Task: estimate the DFT-r2SCAN result for tetragonal Hg3Zn2S5 (space group No. 119) (+1% uniaxial strain along [001]).
Answer: volume 23 Å³/atom

Task: estimate the DFT-HSE06 result for trigonal SrCaAg2AsP (space group No. 164).
Answer: volume 23 Å³/atom

Q: What does PET-MAD-S 1.6+D3(BJ) (machine-learned potential) give for orthorhombic POI3 (space group No. 31)?
A: The volume is 37 Å³/atom.

Task: estimate the DFT-r2SCAN result for tetragonal Ti2Nb2MoNi (space group No. 99) (+1.5% biaxial strain in the (110) plane).
Answer: volume 16 Å³/atom

Q: What does DFT (LDA) give for cubic TaFe3 (space group No. 221)?
A: The volume is 12 Å³/atom.

Task: estimate the DFT-r2SCAN result for rhombohedral HgZn3S2Se2 (space group No. 160) (+1% biaxial strain in the (0001) plane).
Answer: volume 23 Å³/atom

Task: estimate the SevenNet-l3i5 (machine-learned potential) result for Ag3Au5Al6 (space group Amm2) (at 2.5 GPa).
Answer: volume 17 Å³/atom

Q: What does DFT-PBEsol give for rhombohedral Sc4RuCo2Zn (space group No. 166)?
A: The volume is 16 Å³/atom.

Task: estimate the DFT-PBEsol result for monoclinic WNi5PtCu5 (space group No. 8) (at 10 GPa).
Answer: volume 11 Å³/atom

Q: What does DFT-PBEsol give for rhombohedral MgIrF6 (space group No. 148)?
A: The volume is 13 Å³/atom.

Q: What does DFT-PBEsol give for trigonal LaErCu2Si2 (space group No. 164)?
A: The volume is 19 Å³/atom.

Task: estimate the EAM (force field) result for orthorhombic CoNiAgCu (space group No. 25).
Answer: volume 13 Å³/atom

Task: estimate the MACE-MPA-0 (machine-learned potential) result for tetragonal MnRu3Al2 (space group No. 123) (remark: not the ground state).
Answer: volume 13 Å³/atom

Task: estimate the DFT-PBEsol result for orthorhombic CoNi6AgAl8 (space group No. 65).
Answer: volume 12 Å³/atom

Q: What does LDA+SOC give for rhombohedral WAl5 (space group No. 155) (-1% biaxial strain in the (10-10) plane)?
A: The volume is 15 Å³/atom.

Task: estimate the DFT-PBEsol result for tetragonal Sc2FeGa4Sn2 (space group No. 139).
Answer: volume 18 Å³/atom